Task: estimate the optB88-vdW//rev-vdW-DF2 result for RuO(Me-amd)* → Ru(Me-amd)* + O* on Ru(0001) (Me-amd: N,N'-dimethylacetamidinate) (remark: the same calculation in rev-vdW-DF2 missed its lab check).
Answer: intrinsic activation energy of the surface step, from the adsorbed reactant 0.55 eV

Q: What does RPBE//rev-vdW-DF2 give for TaCl* dissociation to Ta* and Cl* on the Al-terminated Al₃Ta(110) surface?
A: The intrinsic activation energy of the surface step, from the adsorbed reactant is 1.05 eV.

Task: estimate the optB88-vdW//rev-vdW-DF2 result for the CHCHCHC* fragmentation step giving CHCHC* + CH* on an Al₃Sc(111) slab with an Al/Sc mixed termination (remark: the same calculation in rev-vdW-DF2 missed its lab check; a much lower path may exist).
Answer: intrinsic activation energy of the surface step, from the adsorbed reactant 1.37 eV

Q: What does optB88-vdW//rev-vdW-DF2 give for the reaction PhEt* → cyclo[C(CHCH3)CHCHCHCHCH]* + H* on Mo(110) (PhEt: ethylbenzene) (remark: the same calculation in rev-vdW-DF2 missed its lab check)?
A: The intrinsic activation energy of the surface step, from the adsorbed reactant is 0.24 eV and the transition-state energy referenced to the vapor-phase reactant is -2.23 eV.

Q: What does optB88-vdW//rev-vdW-DF2 give for the reaction CH3CHCH2* → CH3CHCH* + H* on Al/Rh-terminated RhAl(110) (remark: the same calculation in rev-vdW-DF2 missed its lab check)?
A: The intrinsic activation energy of the surface step, from the adsorbed reactant is 0.73 eV and the transition-state energy referenced to the vapor-phase reactant is -0.25 eV.

Q: What does rev-vdW-DF2 give for CH₃Cl* → CH₃* + Cl* on the Al-terminated Al₃Ti(110) surface (remark: this method missed its lab check)?
A: The intrinsic activation energy of the surface step, from the adsorbed reactant is 0.72 eV and the transition-state energy referenced to the vapor-phase reactant is 0.40 eV.

Task: estimate the rev-vdW-DF2 result for cyclo[C(CHC)CCCHCH]* → CCHCHC(C)CHC* on Rh(211) (remark: this method missed its lab check).
Answer: intrinsic activation energy of the surface step, from the adsorbed reactant 0.50 eV

Task: estimate the r2SCAN+rVV10//rev-vdW-DF2 result for TiH(NH)(ads) → Ti(NH)(ads) + H(ads) on TiN(100) with mixed N/Ti termination (remark: the same calculation in rev-vdW-DF2 missed its lab check).
Answer: intrinsic activation energy of the surface step, from the adsorbed reactant 1.62 eV